We ran optB88-vdW on rhombohedral Ba₃Al₃Si₂Ge (space group #155) (remark: doubtful: it includes the strain energy of another functional's geometry) and found that its mixing energy relative to BaAlGe and BaAlSi in the P6̄m2 structure is -0.176 meV atom⁻¹.